Simulation summary

ordered PdNiSi0.5Ge1.5 in Pm (+1.5% biaxial strain in the (001) plane) was studied in PBEsol, where its longest distance from Ge to its first shell of neighbours equals 2.893 Å and its strain normal to the (001) plane equals -1.741 %. ordered Ge1.5Si1.5N4 in Pm (-1% uniaxial strain along [001]) was studied in PBEsol, where its longest distance from Ge to its first shell of neighbours equals 1.874 Å and its mean transverse strain equals 0.292 %. Pd5NiGe3 in Amm2 (+3.6% uniaxial strain along [010]) was studied in PBEsol, where its longest distance from Ge to its first shell of neighbours equals 2.784 Å and its mean transverse strain equals -1.565 %. CoCuGeSi in Pmc2_1 (+2.4% uniaxial strain along [010]) was studied in PBEsol, where its longest distance from Ge to its first shell of neighbours equals 2.716 Å and its mean transverse strain equals -0.686 %. Ge5SiP6 in Cm (-1.2% uniaxial strain along [100]) was studied in PBE+D3(BJ), where its longest distance from Ge to its first shell of neighbours equals 2.479 Å and its mean transverse strain equals 0.144 %. ordered MgSn0.5Ge0.5O3 in Cm (-0.5% biaxial strain in the (100) plane) was studied in PBEsol, where its longest distance from Ge to its first shell of neighbours equals 1.858 Å and its strain normal to the (100) plane equals 0.525 %. Within PBEsol, Pt4GeSi3 in Pm (-2% uniaxial strain along [100]) is found to have a longest distance from Ge to its first shell of neighbours of 2.892 Å and a mean transverse strain of 0.687 %. Within r2SCAN, Sn2SiGe3 in Cm (+0.5% uniaxial strain along [010]) is found to have a longest distance from Ge to its first shell of neighbours of 2.692 Å and a mean transverse strain of -0.101 %.